First-principles data

ThGe (space group Fm-3m), (100) surface; r²SCAN; surface energy σ 0.9 J/m²
L21 SnZrRu2(331); r²SCAN; surface energy σ 2.4 J/m²
YThAu2 (space group Amm2), (001) surface; r²SCAN; surface energy σ 1.0 J/m²
BaNi2Ga3 (space group Cmcm), (110) surface, no spin; r²SCAN; surface energy σ 0.8 J/m²
PtTa(111) (space group Cmcm, No. 63); PBE; surface energy σ 2.0 J/m²
Cr3Si-type HgTi3(110); r²SCAN+rVV10; surface energy σ 2.5 J/m²
Ca3Si4(001) (space group P-4m2, No. 115); r²SCAN; surface energy σ 0.5 J/m²
antifluorite PtK2Cl6(100); r²SCAN+rVV10; surface energy σ 0.3 J/m²
InAcSi(11-22) (space group P-6m2, No. 187); r²SCAN (remark: perhaps lowered by a distortion); surface energy σ 0.7 J/m²
SnGaIrLaSi(001) (space group P4/nmm, No. 129); r²SCAN; surface energy σ 1.0 J/m²
YNiRuGe2 (space group I-4m2), (103) surface, no spin; r²SCAN; surface energy σ 1.3 J/m²
delta-SnAu(10-11); PBE; surface energy σ 0.6 J/m²